Computed values

| crystal | space group | functional | result |
|---|---|---|---|
| Al3Au2PdZr3 | P-62m | DFT (r2SCAN) | elastic stiffness C11 226 GPa; elastic stiffness C12 97.5 GPa; elastic stiffness C13 113 GPa; elastic stiffness C33 221 GPa; elastic stiffness C44 96.2 GPa |
| C12H10Co2O11S2 | C2/c | r²SCAN+rVV10 | O 2p orbital occupancy per atom 4.8; centroid of the occupied O 2p PDOS (E_VBM = 0) -5.01 eV; S 3p orbital occupancy per atom 3.7; centroid of the occupied S 3p PDOS (E_VBM = 0) -4.09 eV |
| CdCsErTe3 | Cmcm | r²SCAN+rVV10 | mean Bader atomic volume of cesium 39.2 Å3; mean Bader atomic volume of erbium 17.1 Å3; mean Bader atomic volume of cadmium 21.9 Å3; mean Bader atomic volume of tellurium 46.8 Å3 |
| Mg2Pd3Y3 | P63/mcm | DFT (r2SCAN) | position of the highest-frequency peak in the palladium NQR spectrum 44.6 MHz |
| GaSb3Se6 | Cmc21 | r²SCAN+rVV10 | Se 4p orbital occupancy per atom 4.5; centroid of the occupied Se 4p PDOS (E_VBM = 0) -2.48 eV |
| PdCu5Au2 | I4/mmm | DFT (r2SCAN) | bare Drude plasma energy 7.10 eV; minimum unscreened plasma energy over polarizations 6.76 eV; quasi-static Q_LSPR (−ε_1/ε_2) at 633 nm 0.86; solar-weighted absorptance of an optically thick sample 27 %; daylight transmission at 10 nm thickness 31 %; spectral width of the hyperbolic regime 0.00 eV |
| ordered Rb0.5Na1.5Ga2Se3 | C2/m | r²SCAN with spin–orbit coupling | bandgap (r2SCAN, SOC included) 1.71 eV |
| C6H18Cl2N2O2 | P-1 | hybrid DFT (HSE06) | theoretical bandgap 6.8 eV |
| AlBNi3Y | P6/mmm | DFT (r2SCAN) | minimum nickel–boron bond distance d_min 2.02 angstrom; minimum nickel–aluminum bond distance d_min 2.47 angstrom; minimum yttrium–nickel bond distance d_min 2.92 angstrom; minimum yttrium–aluminum bond distance d_min 2.99 angstrom |
| Bi3In4S10 | P-1 | r²SCAN shifted to the HSE06 gap | theoretical energy difference ΔE (absorption onset minus band gap) 0.40 eV; direct absorption edge (α = 10 μm⁻¹) 2.54 eV; direct-transition absorption coefficient α(589 nm) 5.7 per μm; ideal solar conversion efficiency of a 0.5 micron thick PV cell without phonon-assisted absorption 17.7 % |
| Au5CuLa6 | Immm | DFT (r2SCAN) | N(E_F) with SOC 0.79 per eV per atom |
| Cs3F7Sr2 | I4/mmm | DFT (r2SCAN) | E above hull 18 meV/atom; cohesive energy per atom 4.51 eV per atom; crystal density 4.27 g cm⁻³ |
| Ca3Pd4Sn2P2 | P-3m1 | DFT (r2SCAN) | spectral width of the hyperbolic regime 0.39 eV; avg. Im ε_inter for λ from 800 to 2500 nm 8.4 |
| LaMg3Ni | P21/m | DFT (r2SCAN) | mean Bader atomic volume of lanthanum 26.0 Å3; mean Bader atomic volume of magnesium 16.7 Å3; mean Bader atomic volume of nickel 37.4 Å3 |
| L21 CuNi2Sb | - | DFT (r2SCAN) | interband contribution to ε_2 at 0.5 eV 5.8; interband contribution to ε_2 at 0.75 eV 2.2; interband contribution to ε_2 at 1 eV 2.3; interband contribution to ε_2 at 1.25 eV 5.9; interband contribution to ε_2 at 1.5 eV 7.4; interband contribution to ε_2 at 2 eV 5.7 |
| La8Ir4Ag | C2/m | DFT (r2SCAN) | minimum lanthanum–iridium bond distance d_min 2.82 angstrom; minimum lanthanum–silver bond distance d_min 3.07 angstrom |